Calculated properties

According to WC, GeSi2 (space group No. 164) has a calculated band gap of 0.3 eV.
According to HSE06 hybrid DFT, MoHfSe5 (space group No. 6) (pressure: 2.5 GPa) has a calculated band gap of 0.0 eV.
According to DFT (PBEsol), Mg2STe (space group P3m1) (+2% biaxial strain in the (0001) plane, other dimensions held) has a calculated band gap of 1.6 eV.
According to HSEsol, willemite-II Si3N4 has a calculated band gap of 5.3 eV. In the lab, Si3N4 (amorphous) shows a band gap of 5.0 eV (stoichiometric).